Simulation summary

With r²SCAN+rVV10, we obtain for a 4-atom Mo cluster on bare CoSi2(111), ending in a Si-Co-Si trilayer (most stable flat-lying geometry) (remark: the flat form isn't level) a shortest Mo-Mo distance within the cluster of 2.55 Å, a shortest distance to a surface Si atom of 2.38 Å, a net Bader charge on the cluster of 0.95 e, a net Hirshfeld spin moment on the cluster of 2.6 μB and an adhesion energy against the free cluster frozen in this shape (positive if bound) of 15.89 eV.